First-principles data

Formula, Space group, Theory, Result
CaPbTeBr2, P2/m, r2SCAN+rVV10, average distance between Pb and its 6 nearest neighbours 3.141 Å; average distance between Ca and its 6 nearest neighbours 3.049 Å
PbO₂, #12, r2SCAN, average distance between Pb and its 6 nearest neighbours 2.185 Å
CaPb3Te2Br4, Pm, r2SCAN+rVV10, average distance between Pb and its 6 nearest neighbours 3.146 Å; average distance between Ca and its 6 nearest neighbours 3.053 Å
BaPb3SbSe2Br, Immm, r2SCAN, average distance between Pb and its 6 nearest neighbours 3.231 Å